Simulation summary

When Ra$_{2}$GaHP$_{4}$O$_{14}$ (P-1) is calculated with r2SCAN, the E_above_hull is 0.0 meV per atom, the E$_{coh}$ is 5.37 eV atom⁻¹, the ρ$_{calc}$ is 4.98 g/cm³ and the energy of formation including the spin-orbit interaction is -2.576 eV atom⁻¹.